crystal & space group & method & remark & result \\
\hline
GaAu7Ag4 & P-1, triclinic & r²SCAN & - & electrons per atom (filled shells, Ga 4p) 2.3; band centre from the Fermi level (filled shells, Ga 4p) -3.69 eV \\
SmPS4 & I41/acd & r²SCAN & 4f levels left out & energy above hull 0.0 meV/atom; density 3.62 g/cm³ \\